First-principles data

Crystal  Symmetry  Case  Theory  Remark  Result
Nb3Ti2Si3  P63/mcm  -  PBEsol  -  energy of formation -0.73 eV/atom
HgZn₃S₄  #156  -  SCAN  doubtful: it includes the strain energy of another functional's geometry  energy of formation -0.76 eV/atom
MgZn₃O₄  #156  -  PBEsol  -  lattice constant a 3.250 Å; lattice constant c 20.75 Å; density 4.977 g/cm³; mean distance to the nearest neighbour 1.973 Å
Ga2Cu  P4/mmm  -  PBE  -  energy of formation 0.02 eV/atom
TaVRe  #74  -  r2SCAN  -  density of states within about 0.2 eV of the Fermi level 0.772 states/eV per atom
2H-CuAlO₂  -  [0001] axis strained uniaxially by -1.5%  CHGNet 0.3.0 (machine-learned potential)  -  energy relative to the unstrained cell 2.987 meV/atom; uniaxial stress, positive in tension -6.046 GPa
FeCo₆Pt  #123  -1.5% isotropic strain within the (110) plane  PBE  -  net moment 1.59 μB/atom
NaPF₄  #166  -  LDA  -  bulk modulus 78 GPa